First-principles data

At the rev-vdW-DF2 level, PtIrSnO₆ in Cm, monoclinic shows a total magnetic moment per atom of 0.07 μB per atom.
At the PBEsol level, In₂BSb₃(1 0 0) surface in I4̄m2, tetragonal (8.5 Å slab) shows an average DOS within approximately ±0.2 eV of the Fermi level of 0.223 states/eV per atom.
According to r2SCAN+rVV10, the neutral Ni vacancy (next to 2 Ni, 4 V and 6 Zr) in NiVZr in Amm2, orthorhombic (periodic cell with 36 atoms) has an average DOS within approximately ±0.4 eV of the Fermi level of 1.124 states/eV per atom.
At the r2SCAN+SOC level, a Sn-for-Sb substitution in Ti₂PSb in P6₃/mmc, hexagonal (1 in every 8 substituted) shows an average DOS within approximately ±0.4 eV of the Fermi level of 0.515 states/eV per atom.
At the r2SCAN+D4 level, La₃Sr₃Na₃O₂F₁₆ in P1, triclinic (distant pair) shows a net spin magnetization integrated over the cell of 2 μB and a maximum atom-resolved spin moment of 0.901 μB.
At the r2SCAN+rVV10 level, a Si-for-Cu substitution in L12 Cu₃Au in Pm3̄m, cubic (1 in every 24 substituted) shows a substitutional energy of 0.16 eV.
At the PBEsol level, Pd₅Pt(112̄0) surface in P6̄m2, hexagonal (8.2 Å slab) shows an average DOS within approximately ±0.2 eV of the Fermi level of 2.297 states/eV per atom.
At the PBEsol+DMFT level, As substituting for W in NiWO4 in P2/c (12.5% As) (remark: not the ground state) shows a largest persistent d-electron local moment in the paramagnet of 1.808 μB and a largest equal-time local magnetic moment of any d shell of 1.869 μB.
At the PBEsol level, Pt₂Pd₂SiGe in Imma, orthorhombic shows a ρ of 12.83 g/cm³, a mean NN distance of 2.379 Å, a lattice parameter along the a axis of 5.376 Å, a cell length b of 5.383 Å, a c-axis lattice parameter of 12.59 Å and a Ge–neighbour distance averaged over the 9 closest atoms of 2.621 Å.
At the MACE-MPA-0 (machine-learned potential) level, CdZnPd₂PtNiSc₂ in I2₁2₁2₁, orthorhombic shows a K0 of 120 GPa.
According to optB88-vdW, Ir₂TaZr(1 1 0) surface in P4/mmm, tetragonal (10.5 Å slab) has an average DOS within approximately ±0.2 eV of the Fermi level of 1.086 states/eV per atom.
At the PBEsol level, a Zn-for-Al substitution (site 2 of 3) in Al₆Cu₆Ti in C2/m, monoclinic (1 in every 12 substituted) shows an average DOS within approximately ±0.4 eV of the Fermi level of 0.339 states/eV per atom.
According to HSE06, a neutral N interstitial in HfZr2MoN4 in P3m1 (32-atom cell) has an average DOS within approximately ±0.4 eV of the Fermi level of 0.253 states/eV per atom.
According to LDA, a Ge-for-Pb substitution (site 3 of 3) in Sn₃Pb₅Te₈ in Cmmm, orthorhombic (1 in every 10 substituted) has a calculated electronic gap between occupied and empty levels of 0.000 eV.
According to r2SCAN, Ge₂STe(1 1 0) surface in P2₁/m, monoclinic (16.4 Å slab) has a surface energy σ of 0.22 J m-2.
According to r2SCAN+rVV10, a Nb-for-Re substitution in ReLi₂O₃ in R3̄c, rhombohedral (1 in every 8 substituted) has an average DOS within approximately ±0.4 eV of the Fermi level of 0.133 states/eV per atom, a near-EF spin polarization of -55.02 %, a net spin magnetization integrated over the cell of 20 μB and a maximum atom-resolved spin moment of 1.756 μB.